First-principles data

At the DD-PBE0 on HSE06 geometries level, substitutional Lu on the Hf site in ferroelectric orthorhombic hafnium oxide (charge 0, spin 1/2, about C1 symmetry, nucleus: Hf with 7 O at 2.05 to 2.20 Å, 3.17 Å from the atom with the most spin) (remark: a lower, rearranged state exists; the defect's images may have set the spin's place; the electron may be partly the host's own; the isotropic part lacks core polarization) shows an isotropic component of the ¹⁷⁷Hf hyperfine tensor of -7.75 MHz and a ¹⁷⁷Hf anisotropic hyperfine parameter b (A∥ = a + 2b) of -0.25 MHz.